Simulation summary

Ba3Ca3Sr2Ta4O18 (P-6) by r2SCAN meta-GGA (remark: doubtful: the cell and its end members may not have kept one structure) -> energy of mixing from Ba3SrTa2O9 and Ca3SrTa2O9 in the P63/m structure 33.63 meV/atom
Ba5CaSr2Ta4O18 (No. 174) by r2SCAN meta-GGA (remark: doubtful: the cell and its end members may not have kept one structure) -> energy of mixing from Ba3SrTa2O9 and Ca3SrTa2O9 in the P63/m structure 33.17 meV/atom